We ran GGA-PBE on Ta₂WCo₉ (space group R3m) and found that its density of states N(E) averaged over approximately EF ± 0.4 eV is 0.963 states/eV per atom. Measurements on Ga0.5In0.5P (alloy, F-43m) at ambient pressure find a band gap of 1.85 eV (direct). When InGaP2 (space group P3m1) (at 6 GPa) is calculated with HSE06@PBE, the calculated E_gap is 1.76 eV. When ZnGePAs (space group I2₁2₁2₁) is calculated with GGA-PBE, the atomic volume is 21.9 Å^3/atom. We ran WC on ordered Sn₀.₂₅Si₀.₇₅O₂ (space group Fmm2) (at 3 GPa) and found that its electron band mass is 4.59 m₀. When AlBN₂ (space group P3m1) (-1.5% biaxial strain in the (0001) plane) is calculated with PET-OMAD-S (machine-learned potential), the ΔE vs. the undeformed cell is 6.492 meV/atom and the mean in-plane stress (negative in compression) is -8.691 GPa. When an ultrathin sheet of In₃GaSe₃S (+0.75% biaxial strain in its plane) is calculated with PET-MAD-S 1.6 (machine-learned potential), the ΔE vs. the undeformed cell is 0.896 meV/atom and the avg. in-plane σ2D (tension > 0) is 0.565 N/m. When Ba₂CoCuO₆ (space group P3̄m1) (-3% uniaxial strain along [0001]) is calculated with CHGNet 0.3.0 (machine-learned potential), the ΔE vs. the undeformed cell is 3.969 meV/atom and the stress along the uniaxial loading direction (positive for tension) is -3.129 GPa. When SiO2 (space group Cmcm) (+0.5% biaxial strain in the (100) plane) is calculated with r²SCAN, the ΔE vs. the undeformed cell is 0.335 meV/atom and the mean in-plane stress (negative in compression) is 0.097 GPa.